4H-SiC (P63mc), interstitial Ta, 4H polytype, charge +3 by HSE06 (partly with r2SCAN force constants) + T-matrix (remark: not checked against measurements; the defect's scattering is probably a little low; a charged defect's resonance can depend on the cell's size; from a small supercell, whose images affect the defect strongly) => minimum resonant phonon-scattering frequency, sharp or broad, from the phase shifts δ(ω) 3.5 THz
Ge, P interstitial, defect charge of -1 by HSE06 (partly with r2SCAN force constants) + T-matrix (remark: not checked against measurements; rough, as its electronic state depends on the k-points; rough, as an atom is too loosely held to be harmonic) => minimum resonant phonon-scattering frequency, sharp or broad, from the phase shifts δ(ω) 1.5 THz